Calculated properties

r2SCAN predicts that rhombohedral Be2 Se2 Te3 Zn3 in R3m, #160 has a hole mass (harmonic mean over directions) of 0.314 m_e.